formula & symmetry & method & remark & magnetic moment [μB per atom] \\
\hline
hexagonal Al$_3$Ga$_3$In$_4$N$_2$O$_{12}$ & P$\bar{6}$m2, #187 & r2SCAN & - & 0.00 \\
tetragonal Ga$_2$P$_4$SnZn & I$\bar{4}$2m, #121 & r2SCAN & - & 0.00 \\
orthorhombic Ir$_4$Rh & Immm, #71 & r2SCAN & - & 0.00 \\
hexagonal C$_2$IrW$_3$ & P$\bar{6}$m2, #187 & r2SCAN & - & 0.00 \\
Sn2GeSi & I-42d & r2SCAN & - & 0.00 \\
triclinic MoNbS$_6$Tc & P1, #1 & HSE06+D3 & - & 0.00 \\
tetragonal Ag$_2$BrI & I$\bar{4}$2d, #122 & r²SCAN+rVV10 & - & 0.00 \\
Co5Be3GeSi & P4/nmm & r2SCAN & the magnetic order is undecided & 0.01 \\
Li2Au & Fm-3m & PBEsol & - & 0.00 \\
CaBrF & R-3m & r²SCAN+rVV10 & - & 0.00 \\
Pb2Ru2O7 & Ima2 & r2SCAN & - & 0.00 \\
tetragonal Cu$_2$MgSnS$_4$ (copper magnesium tin sulfide) & I$\bar{4}$2m, #121 & r2SCAN & - & 0.00 \\